DFT (PBEsol) gives Hg6S3SeTe2 (No. 12) a heat of formation of -0.06 eV/atom.
PET-OMAD-S (machine-learned potential) gives IrAsS (Pca21) (remark: without LO-TO splitting) a highest optical phonon frequency at Γ of 382 cm^-1.